Calculated properties

Formula; Symmetry; Case; Functional; Calculated band gap Eg [eV]
tetragonal W8Pt; I4/mmm, #139; at 12 GPa; GAM; 0.00